At the PBEsol + Landauer transport level, the fcc Rh Σ11 (113)[11̄0] symmetric tilt GB with Ti at the boundary (on Rh sites, solute coverage 8.35 atoms/nm²) (remark: the same calculation in r2SCAN missed its lab check on pure metals' clean boundaries; may not be converged) shows a RA_doped − RA_clean of 0.452 fΩ m², an area-normalized resistance of 0.653 fΩ m², a ⟨R⟩, average electron reflection probability of 60.5 % and a Landauer G/A of 0.9262 ×10¹⁵ S/m². At the LAK + Landauer transport level, B at the (10-11)[1-210] symmetric tilt grain boundary in hcp Ru (interstitial, 7.6 solute atoms per nm²) (remark: the same calculation in r2SCAN missed its lab check on pure metals' clean boundaries; the solute changed the boundary's structure; may not be converged) shows a RA_doped − RA_clean of 0.259 fΩ m², an area-normalized resistance of 0.547 fΩ m², a ⟨R⟩, average electron reflection probability of 47.1 % and a Landauer G/A of 0.8608 ×10¹⁵ S/m². According to r2SCAN + Landauer transport, B-decorated Σ3 (112)[11̄0] coherent twin boundary of bcc Mo (interstitial solute, areal density 1.37 nm⁻²) (remark: this method missed its lab check on pure metals' clean boundaries; may not be converged) has a RA_doped − RA_clean of 0.013 fΩ m², an area-normalized resistance of 0.673 fΩ m², a ⟨R⟩, average electron reflection probability of 44.7 % and a Landauer G/A of 0.6638 ×10¹⁵ S/m². According to PBEsol + Landauer transport, F-doped Σ5 (310)[001] symmetric tilt grain boundary in fcc Ir (on Ir sites, solute coverage 1.07 atoms/nm²) (remark: the same calculation in r2SCAN missed its lab check on pure metals' clean boundaries; may not be converged) has a RA_doped − RA_clean of 0.004 fΩ m², an area-normalized resistance of 0.788 fΩ m², a ⟨R⟩, average electron reflection probability of 61.8 % and a Landauer G/A of 0.7851 ×10¹⁵ S/m². At the LAK + Landauer transport level, H at the asymmetric 82° grain boundary (-1 3 -2)/(-1 0 1) in C54 TiSi2 (lowest arrangement found, 4.97 solute atoms per nm², with a the shortest axis and c the longest) (remark: the same calculation in r2SCAN missed its lab check on pure metals' clean boundaries) shows a RA_doped − RA_clean of 0.1 fΩ m², an area-normalized resistance of 2.07 fΩ m², a mean electron reflection probability for incidence from the (1̄ 3 2̄) grain of 56.5 %, a mean electron reflection probability for incidence from the (1̄ 0 1) grain of 57.5 % and a Landauer G/A of 0.2756 ×10¹⁵ S/m². According to LAK + Landauer transport, the Cl-on-Al substitutional defect at a CsCl-type NiAl Σ5 (210)[001] symmetric tilt CSL boundary (1.36 solute atoms/nm²) (remark: the same calculation in r2SCAN missed its lab check on pure metals' clean boundaries; may not be converged) has a RA_doped − RA_clean of 0.102 fΩ m², an area-normalized resistance of 0.953 fΩ m², a ⟨R⟩, average electron reflection probability of 49.1 % and a Landauer G/A of 0.5156 ×10¹⁵ S/m². At the LAK + Landauer transport level, P substituting for Cu at the (211) twin boundary in θ-CuAl2 (2.71 solute atoms/nm²) (remark: the same calculation in r2SCAN missed its lab check on pure metals' clean boundaries; may include another fault beside the boundary; may not be converged) shows a RA_doped − RA_clean of 0.111 fΩ m², an area-normalized resistance of 1.06 fΩ m², a ⟨R⟩, average electron reflection probability of 49.7 % and a Landauer G/A of 0.4691 ×10¹⁵ S/m². At the PBEsol + Landauer transport level, Ti at the fcc Cu Σ13(320)[001] STGB (on Cu sites, solute coverage 4.34 atoms/nm²) (remark: the same calculation in r2SCAN missed its lab check on pure metals' clean boundaries; may not be converged) shows a RA_doped − RA_clean of 0.574 fΩ m², an area-normalized resistance of 0.689 fΩ m², a ⟨R⟩, average electron reflection probability of 44.6 % and a Landauer G/A of 0.6472 ×10¹⁵ S/m².